Computed values

Within DFT-r2SCAN, Ir-193 Moessbauer spectrometry of cubic HfZrIrPd [F-43m] is found to have an Ir IS vs. Ir metal of 2.11 mm/s and a Mössbauer quadrupole splitting of iridium of 0.00 mm/s.

LaCuMgFeO6 [Pc] was studied in DFT-HSE06, where its maximum absolute local magnetic moment on Fe (atomic-sphere integration) equals 3.26 μ_B.

orthorhombic MnNi$_4$Ir [Cmmm] was studied in DFT-r2SCAN, where its manganese 3d occupation number per atom equals 5.6, its occupied Mn 3d band center relative to the Fermi level equals -2.61 eV, its nickel 3d occupation number per atom equals 8.8, its occupied Ni 3d band center relative to the Fermi level equals -2.10 eV, its iridium 5d occupation number per atom equals 8.1 and its occupied Ir 5d band center relative to the Fermi level equals -3.14 eV.

monoclinic C$_{12}$H$_{17}$PS$_3$ [P2$_1$] was studied in r2SCAN+rVV10 shifted to the HSE06 gap, where its threshold energy for direct absorption of 1 per micrometer equals 4.54 eV, its calculated absorption onset energy minus bandgap equals 0.41 eV, its threshold energy for direct absorption of 10 per micrometer equals 4.97 eV, its 589 nm absorption coefficient due to k-conserving transitions equals 0.00 per μm and its ideal PCE at 0.5 μm absorber thickness (direct transitions only) equals 0.0 %.

orthorhombic SrLaGe [Pnma] was studied in DFT-r2SCAN, where its net magnetization equals 0.12 T and its spin polarization at the Fermi level equals 86 %.

Within DFT-HSE06, monoclinic CsTlSiTe$_2$S [C2/m] is found to have a calculated smallest valence-to-conduction band separation at the same k-point of 2.46 eV, a calculated band gap in the presence of spin-orbit coupling of 2.21 eV and a calculated lowest direct bandgap including spin-orbit interaction of 2.28 eV.

Within r2SCAN+rVV10, Tl2Sr3Br8 [C2/m] is found to have an average Bader volume of Tl of 34.1 Å^3, an average Bader volume of Sr of 19.5 Å^3 and an average Bader volume of Br of 44.1 Å^3.

Within DFT-r2SCAN, rhombohedral Mg$_8$Ag$_6$Sn [R-3] is found to have a minimum Mg–Ag interatomic distance of 2.77 Å and a minimum Ag–Sn interatomic distance of 2.86 Å.

Within DFT-r2SCAN, tetragonal MgZrTi [P4/nmm] is found to have a wavelength of the reflectance dip of 480 nm and a reflectivity at the dip of 60 %.

Within DFT-r2SCAN, monoclinic Y$_3$PdGe$_3$ [C2/m] is found to have a bulk modulus B of 93 GPa.

Sn-119 Moessbauer spectrometry of tetragonal Ce$_4$SnSe$_3$ [I4/mmm] was studied in r2SCAN+rVV10, where its tin isomer shift referenced to SnO$_2$ or CaSnO$_3$ equals 2.03 mm/s.

Within r2SCAN+U, trigonal KSrVF$_6$ [P-31c] is found to have a density of states effective mass for electrons of 17 mₑ, an effective density of states in the conduction band at 300 K of 1.8e+21 per cm³, a separation between the lowest conduction band and the next one of the same spin of 0.00 eV, a separation between E$_c$↑ and E$_c$↓ of 1.22 eV, a valence band DOS mass of 29 mₑ and a hole effective density of states (Nv) at 300 K of 4e+21 per cm³.

tetragonal RhPd$_4$Al$_5$ [P4/mmm] was studied in DFT-r2SCAN, where its absorptive part of the interband relative permittivity at 3 eV equals 7.4 and its absorptive part of the interband relative permittivity at 5 eV equals 5.2.

Within r2SCAN+rVV10, KGa2PaBr8 [P2/m] is found to have a protactinium 5f occupation number per atom of 1.6, an occupied Pa 5f band center relative to the valence band maximum of -2.51 eV, a bromine 4p occupation number per atom of 5.2 and an occupied Br 4p band center relative to the valence band maximum of -2.73 eV.

Within DFT-r2SCAN, tetragonal CaGaSn$_2$ [I4/mmm] is found to have a bulk resistivity times mean free path along the axis where the product is largest of 12.6 ×10⁻¹⁶ Ω m².

rhombohedral LaCdPO [R-3m] was studied in DFT-r2SCAN, where its electron effective mass m* equals 0.69 mₑ.